DFT results

Crystal & Symmetry & System & Functional & Remark & Result \\
\hline
V2RuIrRh8 & C2/m & - & HSE06 hybrid DFT & - & density of states within about 0.4 eV of the Fermi energy 0.600 states/eV per atom; VIrRh$_{4}$–VRuRh$_{4}$ mixing energy (Cmmm endmembers as reference) -1.872 meV atom⁻¹ \\
Ti$_{6}$IrPd & Pm$\bar{3}$ & Co-for-Ir substitution, 1/4 substitution & r2SCAN meta-GGA & - & density of states within about 0.4 eV of the Fermi energy 1.302 states/eV per atom \\
GaAl5P3Sb3 & Pmm2 & neutral Al vacancy (next to 4 P), 24-atom cell & r2SCAN meta-GGA & doubtful: the moment doesn't fit the electron count, so bands are partly filled on this k-mesh & cell spin magnetic moment 1.924 μB; maximum site-projected spin moment 0.332 μB \\
BaNiGe & P4/nmm & - & r2SCAN meta-GGA & - & density of states within about 0.2 eV of the Fermi energy 0.685 states/eV per atom \\